| Compound | Symmetry | Functional | Width of the energy range where the principal components of Re ε differ in sign [eV] | Absorptive part ε2 of the interband dielectric function averaged from 800 to 2500 nm |
|---|---|---|---|---|
| Mg5In6Al | Immm | DFT-r2SCAN | 0.00 | 44 |
| Hf₂Zr₃Rh₂ | C2/m, #12 | DFT-r2SCAN | 0.00 | 44 |
| Mg3Ga11 | Immm | DFT-r2SCAN | 0.00 | 80 |
| La₃Zn₇Ga₄ | C2/m, #12 | DFT-r2SCAN | 0.00 | 46 |
| NiAs-type NiTe | P63/mmc | DFT-r2SCAN | 0.00 | 48 |
| TaNb₂Ru | P4/mmm, #123 | DFT-r2SCAN | 0.00 | 56 |
| Ca₂PdGe₃ | P6/mmm, #191 | DFT-r2SCAN | 0.00 | 14 |
| SrPdPtSi₂ | I4̄m2, #119 | DFT-r2SCAN | 0.00 | 30 |
| ZrTi₂Rh₂In₃ | Amm2, #38 | DFT-r2SCAN | 0.00 | 49 |
| BaSr2Zn4 | Immm | DFT-r2SCAN | 0.00 | 39 |
| PbTe₃ | I4/mmm, #139 | r2SCAN+rVV10 | 0.00 | 17 |
| Rh₂In₅ | C2/m, #12 | DFT-r2SCAN | 0.00 | 39 |